Calculated properties

compound & space group & functional & formation energy [eV per atom] \\
\hline
Zr2CuSi2 & C2/m & r2SCAN & -0.81 \\
Hf$_3$BN$_2$ & #63 & r2SCAN & -1.53 \\
Ta$_{11}$RuSi$_{24}$ & #5 & PBEsol & -0.57 \\
Zn$_{16}$Hf$_{15}$MoO$_{48}$ & #1 & r2SCAN & -2.80 \\
SrAl2Te4 & P4/nbm & r2SCAN & -1.01 \\
CaCoSi$_2$O$_6$ & #15 & r²SCAN+U & -2.89 \\
Nb$_2$SnC MAX phase & - & r2SCAN & -0.49 \\
Sr$_5$Al$_2$F$_{16}$ & #68 & r²SCAN+rVV10 & -4.17 \\
RbTaSBr$_4$ & #5 & HSE06+D3 & -1.27 \\
Tb$_5$NiPb$_3$ & #193 & r2SCAN & -0.68 \\
NiBi$_2$ & #12 & r²SCAN+rVV10 & 0.00 \\
Y$_{27}$SnN$_{26}$ & #225 & r²SCANh & -1.80 \\
Mg$_2$Ge$_2$As$_3$P & #5 & r²SCAN+rVV10 & -0.35 \\
AgCr$_5$S$_8$ & #11 & r2SCAN & -0.94 \\
Ni6GaTe2 & I4mm & r2SCAN & -0.20 \\
LaMg$_3$Ru & #62 & r2SCAN & -0.16 \\